According to PET-OMAD-S (machine-learned potential), tetragonal CuCsC₂ (space group P4₂/mmc) (-0.75% uniaxial strain along [110]) has an energy relative to the unstrained cell of 0.048 meV/atom and a uniaxial stress, positive in tension of -0.055 GPa.
According to PBEsol, TiNbSiC (space group P-6m2) has a bulk modulus of 199 GPa.
At the PBEsol level, chalcopyrite copper indium telluride (remark: without LO-TO splitting) shows a highest zone-center phonon of 180 cm-1.
At the r2SCAN level, tetragonal CuRh₅ (space group P4/mmm) (at 16 GPa) (remark: without LO-TO splitting) shows a highest zone-center phonon of 288 cm-1.
At the PBEsol level, orthorhombic AlCuRu₂ (space group Pmmm) shows a density of states within about 0.2 eV of the Fermi level of 1.347 states/eV per atom, a mean Fermi velocity of 3.269 10⁵ m/s, a shear modulus (Hill average) of 98.23 GPa, a Young's modulus (Hill average) of 258.0 GPa, a Drude plasma energy (mean over directions) of 6.634 eV and a Drude plasma energy (in the basal plane) of 6.811 eV.
According to WC, hexagonal Al₃Ga₂AgMg₃ (space group P6̄2m) has a density of states within about 0.2 eV of the Fermi level of 0.345 states/eV per atom.
According to HSE06+D3(BJ), ZrSnSSe3 (space group Cm) has a formation energy of -1.07 eV/atom.
According to PET-OMat-S (machine-learned potential), cubic FeCrTa₂ (space group Fm3̄m) (remark: without LO-TO splitting) has a highest zone-center phonon of 274 cm-1.
At the HSE06 level, Pd4Se (space group P-421c) shows a lowest optical phonon at the zone centre (negative if imaginary) of 65.90 cm⁻¹.
According to MACE-MPA-0 (machine-learned potential), monoclinic TlK₂CsCl₄ (space group P2/m) has a volume of 36.0 Å³/atom.
According to SG4, monoclinic InAlPtBa (space group Cm) (remark: doubtful) has a density of states within about 0.4 eV of the Fermi level of 0.601 states/eV per atom.
According to HSE06, Ti2Ni (space group I4/mmm) (+1.2% biaxial strain in the (001) plane) has a calculated band gap of 0.00 eV.